A defect pair of a hydrogen interstitial and a titanium-for-hafnium substitution in ordered Hf₀.₅Zr₀.₅O₂ [Pc] (polar orthorhombic phase, Hf and Zr in alternate (001) planes, charge 0, spin 1/2, about C1 symmetry, nucleus: Ti with 7 O at 2.08 to 2.36 Å and 1 H at 2.30 Å, part of the defect and with the most spin) was studied in HSE06 (remark: transition-metal guests' couplings missed their lab check; the orbital term is left out, and may be large), where its A_dip(⁴⁷Ti) (A∥ = A_iso + 2A_dip) equals 17.7 MHz.
Ti on Al's site in wurtzite AlN [P63mc] (charge -1, spin 1, about C3v symmetry, nucleus: Ti with 4 N at 2.07 to 2.22 Å, part of the defect and with the most spin) was studied in DD-PBE0 on HSE06 geometries (remark: transition-metal guests' couplings missed their lab check; the orbital term is left out, and may be large), where its A_dip(⁴⁷Ti) (A∥ = A_iso + 2A_dip) equals -4.37 MHz.
Si on N's site next to Ti on Si's site in β-Si3N4 [P63/m] (charge 0, spin 1/2, on the N site with 3 Si at a mean 1.73 Å, about Cs symmetry, nucleus: Ti with 4 N at 2.15 to 2.52 Å and 1 Si at 2.32 Å, part of the defect and with the most spin) was studied in r2SCAN on HSE06 geometries (remark: transition-metal guests' couplings missed their lab check; the orbital term is left out, and may be large; in a test radical the isotropic part was over 25% off the all-electron value), where its A_dip(⁴⁷Ti) (A∥ = A_iso + 2A_dip) equals 11.0 MHz.
Within r2SCAN on HSE06 geometries, a defect pair of a titanium-for-zirconium substitution and a hafnium-for-zirconium substitution in monoclinic zirconia (charge -1, spin 1/2, about C1 symmetry, nucleus: Ti with 7 O at 2.03 to 2.34 Å, part of the defect and with the most spin) (remark: transition-metal guests' couplings missed their lab check; the orbital term is left out, and may be large; in a test radical the isotropic part was over 25% off the all-electron value) is found to have an A_dip(⁴⁷Ti) (A∥ = A_iso + 2A_dip) of 15.4 MHz.
Within HSE06, a defect pair of an oxygen monovacancy and a titanium-for-hafnium substitution in ferroelectric orthorhombic hafnium oxide (charge +1, spin 1/2, on the O site with 4 Hf at a mean 2.18 Å, about C1 symmetry, nucleus: Ti with 6 O at 1.91 to 2.30 Å, part of the defect and with the most spin) (remark: transition-metal guests' couplings missed their lab check; the electron may be partly the host's own; the orbital term is left out, and may be large) is found to have an A_dip(⁴⁷Ti) (A∥ = A_iso + 2A_dip) of 14.4 MHz.
Within PBEsol on HSE06 geometries, a tungsten-for-titanium substitution in antiferrodistortive strontium titanate (charge +1, spin 1/2, about C1 symmetry, nucleus: Ti with 6 O at 1.89 to 2.00 Å, 3.92 Å from the atom with the most spin) (remark: hardly checked against measurements for such a metal; some of the distortion may be the host's own; the orbital term is left out, and may be large) is found to have an A_dip(⁴⁷Ti) (A∥ = A_iso + 2A_dip) of 1.46 MHz.